First-principles data

Q: What does B3LYP-D4/C-PCM with no outer waters give for aqueous [Co(C6H5O7)(H2O)3]⁻ (octahedral, quartet, ligand bound by 1 alcohol OH and 2 carboxyl O, protonated at coordinated alcohol O; ligand, in any protonation state: citrate)?
A: The shortest Co–O(carboxyl) bond length is 2.057 Å, the longest Co–O(carboxyl) bond length is 2.064 Å, the bond length from Co to the ligand's alcohol OH is 2.113 Å, the shortest Co–O(aqua) bond length is 2.136 Å and the maximum Co–O distance to coordinated water is 2.157 Å.